{"compound": "H out-diffusion at Al-terminated Al₃Ti(110)", "system": "H coverage 10.0 atoms/nm² (7 per cell), most weakly bound atom moving from its most stable subsurface site (depth ≤ 2.15 Å) to its most stable surface site, the rest staying adsorbed", "method": "rev-vdW-DF2", "remark": "not checked against measurements", "overall ΔE‡ (no ZPE correction) [eV]": 0.11, "ΔZPE‡ [eV]": 0, "ν0(300 °C) [s⁻¹]": 9e+12}
{"compound": "(110) ZnF₂ with one additional ZnF₂ unit", "system": "ligand transfer F* + TiCl4 → Cl* + TiFCl3, which hands Cl to the added Zn atom (originally bonded to 5 F), cell area 1.65 nm²", "method": "rev-vdW-DF2//r2SCAN+rVV10", "remark": "r2SCAN+rVV10 missed its lab check on barriers; a higher saddle may lie on the way; a lower path may exist; a more strongly bound state lies off this path; the product has a lower form; the saddle may be that of another motion", "effective barrier including desorption, defined as the largest rise from any state to a later state [eV]": 1.02}
{"compound": "(111)-oriented BaF₂ surface", "system": "ligand transfer F* + BCl3 → Cl* + BFCl2, which hands Cl to a top Ba atom (originally bonded to 7 F), cell area 1.48 nm²", "method": "r2SCAN+rVV10", "remark": "this method missed its lab check on barriers; a lower path may exist; a more strongly bound state lies off this path; the saddle may be that of another motion", "effective barrier including desorption, defined as the largest rise from any state to a later state [eV]": 0.81}
{"compound": "near-surface F migration away from the bulk at Al-terminated θ-CuAl₂(001)", "system": "adsorbed fluorine at 9.6 atoms per nm² (7 per cell), only the most loosely bound atom below the surface, moving from its most favorable site between 2.15 and 5 Å deep to the most favorable one at most 2.15 Å deep", "method": "r2SCAN+rVV10 on rescaled rev-vdW-DF2 geometries", "remark": "not checked against measurements; the layer reconstructs the surface, and other reconstructions may be lower; a whole plane shifted sideways, so it may depend on the slab's size; the saddle leads to a state with a displaced host atom", "overall ΔE‡ (no ZPE correction) [eV]": 0.52}
{"compound": "β-phase Ga₂O₃(010) surface after hydroxylation, with areal densities of 5.8 nm⁻² for terminal OH and 5.8 nm⁻² for bridging OH", "system": "reaction O-H* + In(NMe2)3 → O-In(NMe2)2* + HNMe2 (first ligand exchange), surface supercell of 1.37 nm²", "method": "rev-vdW-DF2//r2SCAN+rVV10", "remark": "r2SCAN+rVV10 missed its lab check on barriers; a barrierless path may exist; a more strongly bound state lies off this path; the path ends above the lowest product, and the step's own rise may be far lower", "energetic span of the reaction path, desorption included (largest rise from any state to a later one) [eV]": 0.40}
{"compound": "S penetration into stepped Rh(211)", "system": "1.4 S atoms per nm², from the lowest-energy adsorption site to the lowest-energy subsurface site at depth ≤ 2.15 Å", "method": "BEEF-vdW on rescaled rev-vdW-DF2 geometries", "remark": "not checked against measurements; the saddle leads to a state with a displaced host atom", "overall ΔE‡ (no ZPE correction) [eV]": 2.63}
{"compound": "β-ZrF₄ (100) facet", "system": "ligand transfer F* + Al(C2H5)3 → C2H5* + AlF(C2H5)2, which hands C2H5 to a top Zr atom (originally bonded to 6 F), cell area 1.54 nm²", "method": "ωB97M-V//r2SCAN+rVV10", "remark": "r2SCAN+rVV10 missed its lab check on barriers; a higher saddle may lie on the way; a lower path may exist; the product has a lower form", "effective barrier including desorption, defined as the largest rise from any state to a later state [eV]": 2.50}
{"compound": "hydroxylated monoclinic ZrO2(-111), with 2.3 terminal OH, 2.3 bridging OH and 2.3 H2O per nm²", "system": "reaction O-H* + ZrCp(NMe2)3 → O-Zr(C5H5)(NMe2)2* + HNMe2 (first ligand exchange), 1.33 nm² cell", "method": "HSE06-D3(BJ)//r2SCAN+rVV10", "remark": "r2SCAN+rVV10 missed its lab check on barriers; a lower path may exist; includes a rearrangement after desorption", "energetic span of the reaction path, desorption included (largest rise from any state to a later one) [eV]": 0.20}
{"compound": "inward diffusion of O at the Ni-terminated δ-Ni2Si(100) surface", "system": "axes b < a < c, 1.9 O atoms/nm², from its most stable site on the surface to that up to 2.15 Å deep", "method": "RPBE on rescaled rev-vdW-DF2 geometries", "remark": "not checked against measurements", "overall ΔE‡ (no ZPE correction) [eV]": 2.76}
{"compound": "α-cristobalite SiO₂(101) surface with a single-silanol density of 4.9 nm⁻²", "system": "reaction O-SiH2(NHtBu)* + OH → O-SiH2(OH)* + NHtBu (ligand's substitution by a radical; following O-H* + SiH2(NHtBu)2 → O-SiH2(NHtBu)* + tBuNH2; the grafted Si is bonded to one O of the surface), surface supercell of 1.63 nm²", "method": "HSE06-D3(BJ)//r2SCAN+rVV10", "remark": "not checked against measurements; no saddle was found", "energetic span of the reaction path, desorption included (largest rise from any state to a later one) [eV]": 0.91}
{"compound": "W(110) with 0.9 F/nm² on the terrace", "system": "etch step *WOF + *F → WOF2(g) (the W is an adatom, and takes F from the terrace), cell area 1.13 nm²", "method": "rev-vdW-DF2//r2SCAN+rVV10", "remark": "not checked against measurements; a higher saddle may lie on the way; a structure isn't fully relaxed; its electronic state is in doubt; the open-shell product is less sure", "effective barrier including desorption, defined as the largest rise from any state to a later state [eV]": 4.93}
{"compound": "inward diffusion of N at the stepped Ru(10-15) surface", "system": "the most weakly bound atom of an adsorbed layer of 9.9 N atoms/nm² (10 per cell), with the others left on the surface, from its most stable site up to 2.15 Å deep to that 2.15 to 4.3 Å deep", "method": "BEEF-vdW on rescaled rev-vdW-DF2 geometries", "remark": "not checked against measurements", "overall ΔE‡ (no ZPE correction) [eV]": 1.89}
{"compound": "Ge(100)-(2×1), with one H on each dimer atom", "system": "etch step (*Ge)2(*GeH)GeH + F2(g) → (*Ge)2(*GeH)GeF + HF(g) (F2 replacing H), 1.28 nm² cell", "method": "HSE06-D3(BJ)//r2SCAN+rVV10", "remark": "r2SCAN+rVV10 missed its lab check on barriers; a lower path may exist; for an etchant aimed at that atom, though a free one may go elsewhere; no saddle was found; the molecule's second half may instead land elsewhere or escape", "overall reaction barrier, taken as the greatest climb from any state to a later one on the energy profile including desorption [eV]": 0.16}
{"compound": "fluorinated α-Al2O3(0001), with 10.2 F per nm²", "system": "ligand transfer F* + Hhfac → hfac* + HF, which hands hfac to a top Al atom (originally bonded to 2 O and 2 F), 1.37 nm² cell", "method": "ωB97M-V//r2SCAN+rVV10", "remark": "r2SCAN+rVV10 missed its lab check on barriers; a more strongly bound state lies off this path; the starting site has a lower form", "effective barrier including desorption, defined as the largest rise from any state to a later state [eV]": 0.69}
{"compound": "silicon (100) surface in the 2×1 reconstruction with one hydrogen atom at each end of every dimer", "system": "etch step (*Si)2(*SiH)SiH + OH(g) → (*Si)2(*SiH)Si• + H2O(g) (OH• taking H), in-plane cell area of 1.18 nm²", "method": "rev-vdW-DF2//r2SCAN+rVV10", "remark": "r2SCAN+rVV10 missed its lab check on barriers; no saddle was found; semilocal DFT tends to lower or remove radicals' barriers", "overall reaction barrier, taken as the greatest climb from any state to a later one on the energy profile including desorption [eV]": 0.24}
{"compound": "five-coordinate site of ScF₃(100)", "system": "ligand transfer F* + Sn(acac)2 → acac* + SnF(acac), which hands acac to a top Sc atom (originally bonded to 5 F), cell area 1.62 nm²", "method": "RPBE//r2SCAN+rVV10", "remark": "r2SCAN+rVV10 missed its lab check on barriers; a higher saddle may lie on the way; a lower path may exist; the product has a lower form; the saddle covers only a later part of the step", "effective barrier including desorption, defined as the largest rise from any state to a later state [eV]": 1.28}
{"compound": "hydroxylated monoclinic HfO2(-111), with 2.3 terminal OH and 2.3 bridging OH per nm²", "system": "etch step *Hf + *OH + HF(g) + HF(g) → *Hf-F + HF(g) + H2O(g) (HF turning OH into H2O, with a second HF as the proton's relay), 1.31 nm² cell", "method": "HSE06-D3(BJ)//r2SCAN+rVV10", "remark": "not checked against measurements; a better way to the gas may need less; no saddle was found", "effective barrier including desorption, defined as the largest rise from any state to a later state [eV]": 2.28}
{"compound": "fluorinated wurtzite ZnO(101̄0) with 11.9 F/nm²", "system": "ligand transfer F* + PCl3 → Cl* + PFCl2, which hands Cl to a top Zn atom (originally bonded to 4 F and 1 O), cell area 1.34 nm²", "method": "HSE06-D3(BJ)//r2SCAN+rVV10", "remark": "r2SCAN+rVV10 missed its lab check on barriers; a higher saddle may lie on the way; the barrier may be largely the molecule's release from another site; the product has a lower form; the surface is metastable, as it has a lower form", "effective barrier including desorption, defined as the largest rise from any state to a later state [eV]": 0.67}
{"compound": "B out-diffusion at Si-terminated PtSi(011)", "system": "b shortest, c longest axis, 1.3 B atoms/nm², from the most stable site 2.37–4.73 Å below the surface to the most stable one up to 2.37 Å below", "method": "rev-vdW-DF2", "remark": "not checked against measurements; a host atom moved far off its site", "overall ΔE‡ (no ZPE correction) [eV]": 0.99, "ΔZPE‡ [eV]": -0.02, "ν0(300 °C) [s⁻¹]": 7.4e+12}
{"compound": "amorphous-state AlOF", "system": "ligand transfer F* + AlCl2(CH3) → Cl* + AlFCl(CH3), which hands Cl to a top Al atom (originally bonded to 4 F and 2 O), cell area 1.39 nm²", "method": "HSE06-D3(BJ)//r2SCAN+rVV10", "remark": "r2SCAN+rVV10 missed its lab check on barriers; a lower path may exist; a more strongly bound state lies off this path; one site of one small amorphous model; the barrier may be largely the molecule's release from another site; the starting site has a lower form", "effective barrier including desorption, defined as the largest rise from any state to a later state [eV]": 1.74}
{"compound": "(110)-oriented CuCl surface", "system": "ligand transfer Cl* + Si(CH3)3(NMe2) → NMe2* + SiCl(CH3)3, which hands NMe2 to a top Cu atom (originally bonded to 3 Cl), cell area 1.60 nm²", "method": "RPBE//r2SCAN+rVV10", "remark": "r2SCAN+rVV10 missed its lab check on barriers; other bonds change too; the product has a lower form; the whole slab distorted, so it may not be the real surface", "effective barrier including desorption, defined as the largest rise from any state to a later state [eV]": 2.58}
{"compound": "O out-diffusion at Si-terminated ZrSi₂(021)", "system": "axes c < a < b, the most weakly bound atom of an adsorbed layer of 9.8 O atoms/nm² (6 per cell), with the others left on the surface, from its most stable site up to 2.58 Å deep to that on the surface", "method": "r2SCAN+rVV10 on rescaled rev-vdW-DF2 geometries", "remark": "not checked against measurements; metastable, as a structure with a displaced host atom lies lower; magnetic, but relaxed without spin", "overall ΔE‡ (no ZPE correction) [eV]": 0.38}
{"compound": "outward N diffusion at Cu(100)", "system": "adsorbed nitrogen at 5.1 atoms per nm² (3 per cell), only the most loosely bound atom below the surface, moving from its most favorable site between 2.15 and 4.3 Å deep to the most favorable one at most 2.15 Å deep", "method": "RPBE on rescaled rev-vdW-DF2 geometries", "remark": "not checked against measurements", "overall ΔE‡ (no ZPE correction) [eV]": 0.99}
{"compound": "outward migration of oxygen at the Al/Ru-terminated (110) surface of RuAl", "system": "O coverage 5.3 atoms/nm² (4 per cell), most weakly bound atom moving from its most stable subsurface site (depth ≤ 2.15 Å) to its most stable surface site, the rest staying adsorbed", "method": "BEEF-vdW on rescaled rev-vdW-DF2 geometries", "remark": "not checked against measurements", "overall ΔE‡ (no ZPE correction) [eV]": 0.03}
{"compound": "fluorinated bixbyite Y2O3(111), with 9.3 F per nm²", "system": "etch step *YF2 + *O + HF(g) + HF(g) → *YF2-F + *O-H + HF(g) (HF splitting its H-F bond over YF2 and O, with a second HF as the proton's relay), at a site with one Y that starts bonded to O at 2.20, O at 2.22, O at 2.28, O at 2.33, F at 2.29 and F at 2.38 Å, 1.94 nm² cell", "method": "rev-vdW-DF2//r2SCAN+rVV10", "remark": "not checked against measurements; no saddle was found; the barrier from the intact adsorbed state is unknown; the surface has many forms, and lower ones may exist", "overall reaction barrier, taken as the greatest climb from any state to a later one on the energy profile including desorption [eV]": 0.75}
{"compound": "NiAl(110) with 1.1 Br per nm² on its terrace", "system": "etch step *Ni + *Br → NiBr(g) (the Ni is an adatom, and takes Br from the terrace), 0.92 nm² cell", "method": "RPBE//r2SCAN+rVV10", "remark": "not checked against measurements; another form of the site takes a further ligand with no barrier; the open-shell product is less sure", "effective barrier including desorption, defined as the largest rise from any state to a later state [eV]": 2.72}
{"compound": "N diffusion in Mo toward the stepped (321) surface", "system": "N coverage 10.8 atoms/nm² (6 per cell), most weakly bound atom moving from its most stable subsurface site (depth ≤ 2.15 Å) to its most stable surface site, the rest staying adsorbed", "method": "r2SCAN+rVV10 on rescaled rev-vdW-DF2 geometries", "remark": "not checked against measurements; metastable, as a structure with another adatom moved lies lower; a whole plane shifted sideways, so it may depend on the slab's size", "overall ΔE‡ (no ZPE correction) [eV]": 1.47}
{"compound": "H out-diffusion at Si-terminated TaSi₂(101̄2)", "system": "H coverage 9.8 atoms/nm² (10 per cell), most weakly bound atom moving from its most stable subsurface site (depth ≤ 2.15 Å) to its most stable surface site, the rest staying adsorbed", "method": "BEEF-vdW on rescaled rev-vdW-DF2 geometries", "remark": "not checked against measurements; metastable, as a structure with another adatom moved lies lower", "overall ΔE‡ (no ZPE correction) [eV]": 0.21}
{"compound": "outward migration of nitrogen at the Al/Rh-terminated (110) surface of RhAl", "system": "θ_N = 1.3 nm⁻², IS: lowest subsurface minimum at depth ≤ 2.15 Å, FS: lowest on-surface minimum", "method": "BEEF-vdW on rescaled rev-vdW-DF2 geometries", "remark": "not checked against measurements", "overall ΔE‡ (no ZPE correction) [eV]": 0.24}
{"compound": "outward P diffusion at Nb(110)", "system": "1.6 P atoms/nm², from the most stable site 2.15–4.3 Å below the surface to the most stable surface site", "method": "RPBE on rescaled rev-vdW-DF2 geometries", "remark": "not checked against measurements", "overall ΔE‡ (no ZPE correction) [eV]": 1.43}
{"compound": "six-coordinate site of α-AlF₃(011̄2)", "system": "ligand transfer F* + AlCl(CH3)2 → CH3* + AlFCl(CH3), which hands CH3 to a top Al atom (originally bonded to 6 F; already with 1 CH3 in place of as many F), cell area 1.92 nm²", "method": "rev-vdW-DF2//r2SCAN+rVV10", "remark": "r2SCAN+rVV10 missed its lab check on barriers; a lower path may exist; the product has a lower form", "effective barrier including desorption, defined as the largest rise from any state to a later state [eV]": 3.80}
{"compound": "β-Si₃N₄(0001) bearing 6.0 NH₂ groups and 6.0 NH groups per nm²", "system": "reaction N-H* + ZrCl4 → N-ZrCl3* + HCl (first ligand exchange), surface supercell of 1.50 nm²", "method": "RPBE//r2SCAN+rVV10", "remark": "r2SCAN+rVV10 missed its lab check on barriers; a higher saddle may lie on the way; other bonds change too; the path ends above the lowest product, and the step's own rise may be far lower", "energetic span of the reaction path, desorption included (largest rise from any state to a later one) [eV]": 1.35}